sigma-5 (210)[001] symmetric tilt grain boundary in fcc Rh with Zr impurity, substituting for Rh 1.9 Å from the boundary plane, one solute atom per 0.81 nm² by DFT (r2SCAN) (remark: this method missed its lab check) -> segregation energy ΔE_seg from a bulk Rh substitutional site (negative if bound) -0.58 eV